Task: estimate the r²SCAN result for fluorine interstitial (F_i) in a-In-Ga-Zn-O with In:Ga:Zn = 5:1:3 (total charge -1, fluoride configuration, first shell of F: Zn/In/In at 2.02/2.33/2.38 Å) (remark: a learned potential made the glass).
Answer: largest harmonic vibrational wavenumber with only the defect atoms free to move 367 cm⁻¹ and Bader charge on that F atom -0.81 e

Q: What does HISS give for a silicon dangling bond with two O back-bonds and one Si back-bond near the SiO2/Si(001) interface (model no. 2) (0.9 Å into the amorphous SiO2 from interface 1, total charge 0, reaction: Si-H + H2O → Si-OH + H2) (remark: one path at one site in one model; not checked against measurements)?
A: The initial-state energy relative to the isolated neutral passivated site and gas-phase H2O is -0.13 eV and the ETS − [E(neutral passivated site) + E(H2O, gas)] is 1.56 eV.

Task: estimate the transition-state theory on rev-vdW-DF2//r²SCAN+rVV10 result for the reaction EtOH → OEt* + H* (by O-H scission; EtOH = ethanol) on bare C54-TiSi2(001) slab (10 Pa gas pressure, 1.57 nm² cell) (remark: this method missed its lab check on sticking probabilities; assumes that the H is carried off; other bonds change too; the slab has a lower form).
Answer: log10 of net reaction events per site per second at 150 °C, disregarding competing reactions 4.6, log10 of net reaction events per site per second at 250 °C, disregarding competing reactions 4.5, log10 of net reaction events per site per second at 350 °C, disregarding competing reactions 4.5 and log10 of net reaction events per site per second at 450 °C, disregarding competing reactions 4.5

Task: estimate the r²SCAN ΔSCF result for germanium replacing silicon neighboring boron replacing silicon (Ge_Si–B_Si) in quartz (SiO2) (space group P3221, No. 154) (charge -1, atom: B with 4 O at 1.47 to 1.49 Å, part of the defect) (remark: such values missed their lab check, which had only other elements).
Answer: B 1s core-level binding energy shift relative to substitutional B on the Si site in charge state -1 -0.05 eV, B 1s initial-state CLS vs. B_Si (q = -1) 0.04 eV and final-state relaxation contribution to the B 1s BE shift (reference: B on the Si sublattice at charge -1) -0.09 eV

Q: What does r²SCAN+rVV10//rev-vdW-DF2 give for the reaction Pt(CH2CHCH2)2(g) + SiH3CH3(g) → PtSi(s) + CH3CHCH2(g) + C2H4(g) + C2H2(g) + 2 H2(g) (remark: this method missed its lab check, putting depositions too far uphill)?
A: The ΔE_rxn (electronic) is 0.52 eV, the free energy of reaction, ΔGr, at 200 °C and a partial pressure of 1 bar for each gas is -1.73 eV, the free energy of reaction, ΔGr, at 300 °C and a partial pressure of 1 bar for each gas is -2.15 eV and the free energy of reaction, ΔGr, at 400 °C and a partial pressure of 1 bar for each gas is -2.56 eV.

Task: estimate the RPBE//r²SCAN+rVV10 result for the etch step (*Ge)3GeH + H2O(g) + H2O(g) → (*Ge)3Ge(OH) + H2(g) + H2O(g) (H2O replacing H, with a second H2O as the proton's relay) on H-Ge(111) surface with each top Ge atom singly terminated (in-plane cell area of 1.25 nm²) (remark: not checked against measurements).
Answer: energy change on co-adsorbing the two unreacted molecules (negative means bound) 0.03 eV, reaction energy from separated reactants to separated products 0.10 eV, energy change on forming the adsorbed products from the separated reactants 0.02 eV and energy to remove the two co-adsorbed product molecules to the gas phase 0.08 eV

Task: estimate the B2GP-PLYP-D3(BJ)//ωB97X-D3(BJ) result for the gas-phase dissociative electron attachment e⁻ + SiCp → Si + Cp⁻ (remark: not checked against measurements).
Answer: thermodynamic energy threshold E_thr at 0 K 1.22 eV

Q: What does r²SCAN give for an O atom (bonded to 4 Zn; 3.03 Å from the defect) at interstitial H (charge -1; as H on metal; nearest metals Zn at 1.6 Å, Zn at 1.9 Å, Zn at 2.4 Å, Zn at 2.4 Å and Zn at 2.9 Å) in amorphous In-Zn-O with In:Zn = 1:5 (remark: not checked against measurements; a learned potential made the glass; usually not the lowest form at this charge; without the cell's charged background, about 0.2 eV higher per unit of positive charge; with the core hole its sign may differ)?
A: The initial-state O 1s core-level binding energy shift relative to the O average in the defect-free film is 0.06 eV and the initial-state O 1s core-level binding energy shift relative to the same atom in the defect-free structure is 0.05 eV.

Q: What does ωB97X-D3(BJ) give for the [HCl···SiH(OSiH3)3]‡ transition state on the gas-phase pathway to H2 + SiCl(OSiH3)3 (singlet path; second reactant: a molecular model of a hydride; surface modeled: silica)?
A: The length of the H-Cl bond being cleaved is 1.80 Å, the H-Cl Mayer bond order (breaking bond) is 0.21, the length of the Si-H bond being cleaved is 1.73 Å, the Si-H Mayer bond order (breaking bond) is 0.37, the forming H-H bond distance is 0.86 Å and the forming-bond H-H bond order (Mayer) is 0.53.

Q: What does HSE give for a gallium interstitial (Ga_i) in m-ZrO2 (in the energetically most favorable arrangement on its migration route) (remark: a rival form or path lies close; not checked against measurements)?
A: The P_min (q = +3, EF at VBM), lowest principal value of the elastic dipole tensor Pij (P > 0 for expansion) is 0.8 eV, the intermediate principal component of the defect elastic dipole in charge state +3, Fermi energy at the valence-band maximum, positive for a defect that expands the host is 14.6 eV and the largest eigenvalue of the defect force-dipole tensor at charge +3, with the Fermi level at the valence band edge (positive when the defect expands the lattice) is 21.6 eV.

Task: estimate the r²SCAN ΔSCF result for an O atom (of a hydroxyl; neighbours Ga at 1.89 Å (which has 4 O), Ga at 2.00 Å (5 O); H at 0.967 Å; 0.97 Å from the defect) at interstitial H (charge +1; as a hydroxyl; nearest metals Ga at 2.5 Å, Ga at 2.5 Å, Ga at 2.7 Å, Ga at 2.8 Å and Ga at 3.1 Å) in amorphous In-Ga-O with In:Ga = 1:5 (remark: a learned potential made the glass; without the cell's charged background, about 0.2 eV higher per unit of positive charge).
Answer: O 1s XPS binding energy shift vs. the mean over O atoms in the defect-free film 1.70 eV

Task: estimate the r²SCAN+rVV10 result for the reaction Si-F + HF → Si-F + HF of one molecule with one Si-F bond in fluorinated silicate glass (SiOF) containing 7 at.% F (Si36F8O68 cell) (single 1.58 Å bond chosen as typical, d(Si–F) = 1.58 Å and d(Si–O) = 1.60, 1.61, 1.61 Å at the attacked Si, leaving F coordinated to 1 Si) (remark: this method missed its lab check on reaction energies; the glass is a bond-switching model; an exchange, so it measures only a rearrangement of the glass).
Answer: change in Gibbs free energy for reaction plus byproduct release to the gas at 1 bar per gaseous species and 25 °C 0.00 eV, change in Gibbs free energy for reaction plus byproduct release to the gas at 1 bar per gaseous species and 400 °C 0.00 eV and change in Gibbs free energy for reaction plus byproduct release to the gas at 1 bar per gaseous species and 900 °C 0.00 eV